Calculated properties

crystal & symmetry & system & method & remark & result \\
\hline
Hf4GePN2 & P-6m2, hexagonal & (11-20) slab, 6.6 Å thick & v2-sregTM & - & DOS near E_F (about ±0.2 eV) 0.547 states/eV per atom \\
PtMo2Nb & Ama2, orthorhombic & - & r²SCAN & - & DOS near E_F (about ±0.2 eV) 1.090 states/eV per atom \\
AgErSi & P-62m, hexagonal & - & r²SCAN & - & DOS near E_F (about ±0.2 eV) 1.312 states/eV per atom; spin polarization ratio near the Fermi energy -89.18 %; largest atomic spin magnetic moment 2.968 Bohr magnetons \\
Ni2CoW & I4/mmm, tetragonal & - & GGA-PBEsol & - & DOS near E_F (about ±0.2 eV) 0.790 states/eV per atom; mean Fermi velocity ⟨v_F⟩ 2.676 10⁵ m/s; G_H 124.1 GPa; VRH Young's modulus 325.3 GPa; elastic tensor component C11 389.7 GPa; elastic tensor component C12 261.0 GPa \\
CuAg2Mg & Fm-3m, cubic & - & rev-vdW-DF2 & - & DOS near E_F (about ±0.2 eV) 0.293 states/eV per atom; mean Fermi velocity ⟨v_F⟩ 12.49 10⁵ m/s \\
AlNiRuNb & I-4m2, tetragonal & (100) slab, 8.0 Å thick & SCAN+rVV10 & - & DOS near E_F (about ±0.2 eV) 0.750 states/eV per atom \\
Pd3S2 & R32, rhombohedral & (0001) slab, 10.3 Å thick & r²SCAN & - & DOS near E_F (about ±0.2 eV) 0.512 states/eV per atom \\
NiCaAsN & P4/nmm, tetragonal & (100) slab, 7.3 Å thick & GGA-PBEsol & - & DOS near E_F (about ±0.2 eV) 0.519 states/eV per atom \\
Ag2Cu3 & R-3m & (0001) surface, 10.7 Å film & HSE & - & DOS near E_F (about ±0.2 eV) 0.223 states/eV per atom \\
WRu2Ga & P4/mmm & - & GGA-PBEsol & - & DOS near E_F (about ±0.2 eV) 0.599 states/eV per atom; mean Fermi velocity ⟨v_F⟩ 4.904 10⁵ m/s; G_H 115.0 GPa; VRH Young's modulus 303.3 GPa; elastic tensor component C11 401.2 GPa; elastic tensor component C12 192.1 GPa \\
HgCd2O3 & R-3m, rhombohedral & (10-10) slab, 4.9 Å thick & HLE17 & doubtful: the run may have ended in a false, metastable or unconverged electronic or spin state & DOS near E_F (about ±0.2 eV) 0.380 states/eV per atom \\
Ir2TbGe2 & P4/nmm, tetragonal & - & HSE & - & DOS near E_F (about ±0.2 eV) 0.386 states/eV per atom; spin polarization ratio near the Fermi energy 1.66 %; largest atomic spin magnetic moment 6.080 Bohr magnetons \\
FeHfGe & I4/mmm, tetragonal & (100) slab, 3.7 Å thick & r²SCAN & - & DOS near E_F (about ±0.2 eV) 0.921 states/eV per atom; spin polarization ratio near the Fermi energy -31.05 %; largest atomic spin magnetic moment 2.273 Bohr magnetons \\
Pd2Si & Fm-3m, cubic & (311) slab, 11.9 Å thick & r²SCAN & - & DOS near E_F (about ±0.2 eV) 0.387 states/eV per atom \\
GaRhRuZr & F-43m, cubic & (110) slab, 11.0 Å thick & SCAN+rVV10 & - & DOS near E_F (about ±0.2 eV) 0.468 states/eV per atom \\
Ag2FeLa5 & Pbam, orthorhombic & (010) slab, 12.2 Å thick & vdW-DF3-opt2 & - & DOS near E_F (about ±0.2 eV) 0.960 states/eV per atom \\
ZrS & - & (100) slab, ~9 Å thick, outermost S replaced by Se & TM & - & DOS near E_F (about ±0.2 eV) 0.722 states/eV per atom \\
Sn2AuCo3 & - & (10-10) slab, with a thickness of about 11 Å, orientation given in the ordered crystal's own axes & r²SCAN & - & DOS near E_F (about ±0.2 eV) 0.586 states/eV per atom; spin polarization ratio near the Fermi energy -29.99 %; largest atomic spin magnetic moment 1.952 Bohr magnetons \\
BiPd2 & Cmc2_1, orthorhombic & (010) slab, 18.2 Å thick & HSE & - & DOS near E_F (about ±0.2 eV) 0.316 states/eV per atom \\
Ni2PtZr2 & P4/mbm, tetragonal & (100) slab, 10.3 Å thick & GGA-PBEsol & - & DOS near E_F (about ±0.2 eV) 0.743 states/eV per atom \\
BiSn2AgNi3 & Cm, monoclinic & (010) slab, 10.4 Å thick & r²SCAN & - & DOS near E_F (about ±0.2 eV) 0.624 states/eV per atom \\
SbSe & C2/m & - & rev-vdW-DF2 & - & DOS near E_F (about ±0.2 eV) 0.143 states/eV per atom \\
ZrIrPtZn & I-4m2 & (100) surface, 6.1 Å film & MGGAC & - & DOS near E_F (about ±0.2 eV) 0.819 states/eV per atom \\
SnAu2Mg & Fm-3m, cubic & (110) slab, 9.5 Å thick & MVS & - & DOS near E_F (about ±0.2 eV) 0.330 states/eV per atom \\